Simulation summary

Within PBEsol, orthorhombic Al4Cu2Ir [Cmmm] (remark: without LO-TO splitting) is found to have a top zone-centre optical mode of 389 cm⁻¹.
Within HSE06, trigonal Pb2HgSn3S6 [P-31m] is found to have a calculated VBM–CBM gap of 0.00 eV.
Within r2SCAN, CoNiCu [I4mm] is found to have a density of states within about 0.2 eV of the Fermi energy of 0.699 states/eV per atom, an average Fermi velocity of 3.913 10⁵ m/s, a spin polarisation of the electronic states near the Fermi level of -61.29 % and a largest atomic spin magnetic moment of 1.978 Bohr magnetons.
Within LDA, orthorhombic Al2GaAs3 [Immm] is found to have a formation energy from the elements of -0.18 eV/atom.
MgZn3STe3 [Amm2] was studied in r2SCAN, where its lowest zone-centre optic mode frequency (negative when imaginary) equals 41.90 cm⁻¹.
Within r2SCAN, orthorhombic Rb2SICl3Br2 [Fmm2] is found to have a calculated minimum direct energy gap of 1.776 eV.
tetragonal AgPtW [P4/nmm] was studied in EAM (force field), where its volume equals 16.4 Å³ per atom.
Within r2SCAN, rhombohedral HfCaN2 [R-3m] is found to have a lowest zone-centre optic mode frequency (negative when imaginary) of 133.3 cm⁻¹.
Within HSE06+D3, rhombohedral AgCaSCl [R-3m] is found to have a calculated VBM–CBM gap of 2.95 eV.
monoclinic ordered Sc0.25In0.5Ga0.25N [C2/m] (-1.5% (010) biaxial strain) was studied in r2SCAN, where its volume equals 11.3 Å³ per atom.
Within r2SCAN, rhombohedral SnPbSSe [R-3m] (-3% (0001) biaxial strain) is found to have an out-of-plane strain normal to (0001) of 3.061 %.
Within PET-MAD-S 1.6 (machine-learned potential), rhombohedral SrNa4P2 [R-3m] is found to have a lowest zone-centre optic mode frequency (negative when imaginary) of 83.89 cm⁻¹.
orthorhombic IrSr2Ge [Amm2] was studied in WC, where its density of states within about 0.2 eV of the Fermi energy equals 0.570 states/eV per atom and its average Fermi velocity equals 3.794 10⁵ m/s.
orthorhombic PtRuMoTi [Ama2] was studied in HSE06, where its density of states within about 0.2 eV of the Fermi energy equals 0.603 states/eV per atom.
tetragonal AlB3N4 [P-4m2] was studied in r2SCAN (remark: without LO-TO splitting), where its top zone-centre optical mode equals 1183 cm⁻¹.
Within r2SCAN, rhombohedral Mn3Nb2Ge [R-3m] is found to have a net magnetization of 0.82 μ_B/atom.